Task: estimate the PBE0-D3(BJ) result for gaseous SeI (remark: spin-orbit coupling is treated only roughly).
Answer: Se-I distance (centre to ligand) 2.440 Å, intrinsic atomic orbital charge on the central Se -0.10 e and Bader charge on the central Se -0.04 e